First-principles data

Rh3Mg2As (R-3m) | r²SCAN | field gradient Vzz (Mg) -1.07 ×10²¹ V/m² | field gradient's asymmetry (Mg) 0.00 | quadrupole coupling size (Mg) 5.17 MHz | highest NQR line (Mg) 1.55 MHz | field gradient Vzz (Rh) -7.03 ×10²¹ V/m² | field gradient's asymmetry (Rh) 0.21
BiRh8Y3 (R3m) | r²SCAN | states at Fermi level with spin-orbit coupling 0.54 per eV per atom
Tl5Se2I (I4/mcm) | r²SCAN+rVV10 | distance to the next valence band 0.01 eV
In2V3HfC2 (P3m1) | r²SCAN | energy of formation -0.5 eV per atom
KBe2VF8 (R-3) | HSE | sizes of the largest moments within atomic spheres (V) 1.56 μB
GaInAuLa (F-43m) | r²SCAN | mean Bader charge (La) 1.45 e | mean Bader charge (Au) -1.10 e | mean Bader charge (In) 0.11 e | mean Bader charge (Ga) -0.46 e
MnFr2Se2 (Ibam) | r²SCAN+rVV10 | sizes of spin moments (with spin-orbit coupling, Mn) 4.21 μB
In2Li2Se3S (C2) | r²SCAN+rVV10 | distance to the next valence band 0.06 eV
AuEu3 (Pnma) | r²SCAN | nearest neighbours (Eu–Au) 3.08 Å
AlCu4Si (Cmcm) | r²SCAN | unscreened plasma energy of free electrons 7.00 eV | least unscreened plasma energy over polarisations 5.63 eV | lowest plasmon 16.76 eV | plasmonic quality −ε1/ε2 at 633 nm 0.51 | sunlight absorbed by an opaque piece 27 % | daylight through a 10 nm film 27 %
C11H18INO (P-1) | r²SCAN+rVV10 | volume 9 Å³ per atom
HfKCsO3 (Cmcm) | r²SCAN shifted to the HSE06 gap | onset of direct absorption at 1 per μm 5.76 eV | theoretical onset above band gap 0.66 eV | onset of direct absorption at 10 per μm 6.52 eV | direct absorption at 589 nm 0.00 per μm | efficiency of an ideal solar cell 0.5 μm thick by direct absorption 0.0 %
AuY2Ge (Amm2) | r²SCAN | shear modulus 49.4 GPa | Young's modulus 125 GPa | Poisson ratio 0.26 | density 7.82 g/cm³ | hydrostatic bulk modulus 86.9 GPa | universal anisotropy index 0.40
PaBi2Na2Se6 (C2/m) | r²SCAN+rVV10 | mean Bader charge (Na) 0.86 e | mean Bader charge (Bi) 1.18 e | mean Bader charge (Pa) 2.10 e | mean Bader charge (Se) -1.03 e
KBiNO3Cl3 (P21/c) | r²SCAN shifted to the HSE06 gap | refractive index at long wavelengths 1.86 | electronic permittivity 3.44 | refractive index at 589 nm 1.90 | birefringence at long wavelengths 0.053 | birefringence at 589 nm 0.057 | Abbe number 26
CoSCl (Pmmn) | HSE | theoretical band gap 1.2 eV
CoLa6Ge2S14 (P3) | r²SCAN | elastic constant (C15) 1.4 GPa
AlZn3Pt4Ca2 (P-4m2) | r²SCAN (remark: metallic, and in good metals electrons carry most of the heat) | bulk over shear modulus 3.93 | longitudinal sound speed 3.88 km/s | transverse sound speed 1.69 km/s | mean sound speed 1.91 km/s | Debye temperature 216 K | minimum lattice thermal conductivity 0.58 W/(m K)
Al2AuPdLa (P4/nmm) | r²SCAN | electrons per atom (filled shells, Au 5d) 9.6 | band centre from the Fermi level (filled shells, Au 5d) -5.21 eV | electrons per atom (filled shells, Al 3p) 2.2 | band centre from the Fermi level (filled shells, Al 3p) -2.69 eV
PtTiHf2N (P4/mmm) | r²SCAN | states at the Fermi level per eV per atom of its element (Hf 5d) 0.37 | states at the Fermi level per eV per atom of its element (Ti 3d) 1.05 | states at the Fermi level per eV per atom of its element (Pt 5d) 0.19 | states at the Fermi level per eV per atom of its element (N 2p) 0.033
K5EuTaP4 (Cc) | r²SCAN+rVV10 | net moment 0.6 μB per atom
ThAsS (P4/nmm) | r²SCAN | unscreened plasma energy of free electrons 5.31 eV | least unscreened plasma energy over polarisations 1.48 eV | lowest plasmon 17.69 eV | sunlight absorbed by an opaque piece 50 % | daylight through a 10 nm film 61 % | width of hyperbolic range 1.06 eV
Ga4Pt3IrSr2 (P-4m2) | r²SCAN | bulk modulus 112 GPa
Mn3O5 (P-1) | r²SCAN+U | bulk modulus 160 GPa
Al6Fe6Hf (Immm) | r²SCAN | volume 14 Å³ per atom
PtMg3Sc3Si2 (P-62m) | r²SCAN | interband ε2 (0.5 eV) 29 | interband ε2 (0.75 eV) 32 | interband ε2 (1 eV) 32 | interband ε2 (1.25 eV) 21 | interband ε2 (1.5 eV) 26 | interband ε2 (2 eV) 15
InPt5Pd2 (Pbam) | r²SCAN | electrons per atom (filled shells, In 5p) 2.1 | band centre from the Fermi level (filled shells, In 5p) -4.40 eV
AuCs5PoO2 (P4/mmm) | r²SCAN+rVV10 shifted to the HSE06 gap | theoretical onset above band gap 0.53 eV | onset of direct absorption at 10 per μm 3.30 eV | direct absorption at 589 nm 0.00 per μm | efficiency of an ideal solar cell 0.5 μm thick by direct absorption 6.5 %
HfMgSc2N (P4/mmm) | r²SCAN | electrons per atom (filled shells, Sc 3d) 1.9 | band centre from the Fermi level (filled shells, Sc 3d) -1.59 eV | electrons per atom (filled shells, Hf 5d) 3.1 | band centre from the Fermi level (filled shells, Hf 5d) -1.78 eV | electrons per atom (filled shells, N 2p) 4.2 | band centre from the Fermi level (filled shells, N 2p) -4.60 eV
Ag4ScY (Cmmm) | r²SCAN | plasma frequency 4.02 eV | rms Fermi velocity 5.76 ×10⁵ m/s | resistivity times mean free path 18.9 ×10⁻¹⁶ Ω m² | lowest plasma frequency 3.73 eV | highest plasma frequency 4.24 eV | resistivity times mean free path along best axis 18.1 ×10⁻¹⁶ Ω m²
FeV10 (C2/m) | r²SCAN+SOC | spin magnetisation 0.13 T
CaBa2S3 (P-3m1) | r²SCAN+rVV10 | gap slope with pressure -38.9 meV/GPa | theoretical gap slope with log volume 1.97 eV | theoretical least direct gap slope with log volume 2.12 eV | hydrostatic bulk modulus 50.7 GPa